Crystal; Symmetry; Method; Compression modulus [GPa]; experimental value
rhenium cobalt boride (Re6CoB2); Pbcn, #60; DFT-r2SCAN; 388; -
beryllium indium oxide (BeIn2O4); Fd-3m, #227; DFT-PBE; 147; -
cubic Cl3CsSr; Pm-3m, #221; DFT-r2SCAN; 23; -
ScRhGe; Pnma; DFT-r2SCAN; 147; -
RbBiCo2O6; C2/m; r2SCAN+rVV10; 66; -
strontium calcium germanide (SrCaGe); Pnma, #62; DFT-r2SCAN; 36; -
α-B2O3; -; r2SCAN+rVV10; 60; B2O3 (amorphous, glass): bulk modulus = 14.2 GPa (ultrasonic)
Co2AlSi2; Cmcm; DFT-r2SCAN; 192; -